Calculated properties

DFT (LDA) gives Cd2HgS3 (I4/mmm) an electronic density of states near the Fermi level (within about 0.2 eV) of 0.315 states/eV per atom. DFT-PBEsol gives RuIrCo (P3m1) (at 4 GPa) an electronic density of states near the Fermi level (within about 0.2 eV) of 1.053 states/eV per atom, a degree of spin polarisation around E_F of 1.11 %, a maximum local spin moment of 1.487 μ_B and an orbital contribution to the magnetic moment of the most magnetic element of 0.083 μ_B. QSGW gives F6GaTl (R-3) (+1.5% biaxial strain in the (0001) plane) a calculated minimum direct band gap of 8.264 eV. MACE-MPA-0 (machine-learned potential) gives CsS2Sc (P63/mmc) (on the lattice of CsTmS2) an elastic stiffness coefficient c44 of 17.94 GPa, a Poisson's ratio ν_H in the Hill approximation of 0.221, a longitudinal acoustic velocity (polycrystalline average) of 4.137 km/s, a transverse acoustic velocity v_T in polycrystalline form of 2.477 km/s and an elastic Debye temperature θ_D of 267.0 K. DFT-PBEsol predicts that Ba3La4O9 (R3) has a cell parameter a of 6.302 Å, a cell length c of 26.83 Å, a crystallographic density D_x of 6.000 g cm⁻³ and a mean nearest-neighbour distance of 2.388 Å. WC predicts that Co2Fe3Pd (P-3m1) has an electronic density of states near the Fermi level (within about 0.2 eV) of 1.113 states/eV per atom, a degree of spin polarisation around E_F of -74.00 % and a maximum local spin moment of 2.826 μ_B. In the lab, Ne (solid, Fm-3m) shows an electron mass of 0.5 m_e (from Wannier series of methyl iodide impurity, impurity absorption spectra). TASK gives Ne (neon) (Im-3m) an electron effective mass m* of 0.79 m₀. OFR2 predicts that CaMnF6 (Fm-3m) has an atomic volume of 16.4 A^3/atom.